Calculations on the gas-phase dissociation RuCp(CO) → Ru(CO) + Cp with PBE0-D3(BJ)//ωB97X-D3(BJ) (remark: not checked against measurements) yield a bond strength (BDE, 0 K) of 3.48 eV.

With HSE06 on r2SCAN geometries, we obtain for an O atom (bonded to 3 In and 1 Ga; 3.89 Å from the defect) at an O vacancy holding two H (charge 0; as two H on metals; the missing O was bonded to 2 In and 2 Zn; nearest metals Zn at 1.9 Å, In at 2.2 Å, Zn at 2.5 Å, In at 2.5 Å and Zn at 3.0 Å) in amorphous mixed oxide of indium, gallium and zinc in the atomic proportions 3:1:1 (remark: such values missed their lab check; a learned potential made the glass) a C_Q(¹⁷O) of -3.44 MHz.

With r2SCAN+rVV10, we obtain for wurtzite Al0.75Sc0.25N with Gd on 12.5% of the cation sites (stress-free, one quasi-random Al30Sc12Gd6N48 cell) an ECN(N) of 3.6 and an average bond length of N of 1.962 Å.

With PBE0-D3(BJ)//ωB97X-D3(BJ), we obtain for the CF<sub>3</sub>CHOH⁻ (rearranged structure) + CF<sub>3</sub> product channel of electron attachment to (CF<sub>3</sub>)<sub>2</sub>CHOH in the gas phase (parent molecule: hexafluoroisopropanol) (remark: not checked against measurements) a thermochemical threshold at 0 K of 1.28 eV.

With r2SCAN ΔSCF on r2SCAN+rVV10 geometries, we obtain for a C atom (in C4H13HfN2O; bonded to 3 H and N; C-N 1.47 Å; one of 3 alike) of the adsorbed product of the step O-Hf(C5H5)(NMe2)2* + H2O → O-Hf(NMe2)2(OH)* + CpH (earlier: HfCp(NMe2)3 binds at O-H and loses NMe2 as HNMe2) on α-cristobalite SiO2(101) with 4.9 single silanols per nm² (coverage 0.61 per nm²) (remark: its lab check passed, but had no case like this; the product may have lower forms) a BE(C 1s) relative to E<sub>vac</sub> of the surface prior to adsorption (single-line experimental calibration) of 290.99 eV.

With a collision-limit estimate on ωB97M-V//PBE0-D3(BJ), we obtain for the gas-phase reaction Sn(NMe2)3(OiPr) → Sn(NMe2)3 + OiPr (remark: not checked against measurements) an upper limit of log10 k∞ (k∞ in s⁻¹) at 200 °C of -15.3, an upper limit of log10 k∞ (k∞ in s⁻¹) at 300 °C of -9.1 and an upper limit of log10 k∞ (k∞ in s⁻¹) at 400 °C of -4.7.

Calculations on a parallel bilayer of SnS2 on HfS2 with its upper layer shifted 1/6 of the cell's long diagonal from AbC CaB stacking (sites lettered from the bottom, anions in capitals, strained to a common lattice, AbC AbC is at 1/3) with r2SCAN+rVV10 (remark: not checked against measurements) yield a stacking energy relative to AbC AbC of 45.82 meV per unit cell, a van der Waals gap (distance between facing atomic planes) of 3.410 Å and a potential step (top vacuum minus bottom vacuum) of 49.9 mV.

With LAK on r2SCAN geometries, we obtain for an O atom (bonded to 3 In at 2.10 to 2.14 Å) in amorphous mixed oxide of indium, gallium and zinc in the atomic proportions 3:2:1 (non-defective cell, melt-quench realization 1) (remark: such values missed their lab check; a learned potential made the glass) a C_Q(¹⁷O) of 4.94 MHz.